Computed values

bare (0001) surface of α-Al₂O₃, surface Al atom (bonded to 3 O, and to N of the adsorbate; 0.3 Å above the adsorbate-free surface's top heavy atom) beside intact adsorbed pyridine, surface coverage 0.73 nm⁻² by r²SCAN on r²SCAN+rVV10 geometries → ground-state q_Bader(Al) 2.47 e, atoms-in-molecules (AIM) charge on Al with the core vacancy present and its charge counted 2.95 e
bare AlN(10-10), surface Al atom (bonded to 3 N, and to N of the adsorbate; 0.1 Å below the adsorbate-free surface's top heavy atom) beside intact adsorbed aniline, coverage 1.08 per nm² by r²SCAN on r²SCAN+rVV10 geometries → ground-state q_Bader(Al) 2.39 e, atoms-in-molecules (AIM) charge on Al with the core vacancy present and its charge counted 2.67 e